tetragonal Be12Ti (I4/mmm), neutral Ti vacancy, Be-rich environment, 52 atoms per supercell
functional: DFT-PBE
formation enthalpy: 2.32 eV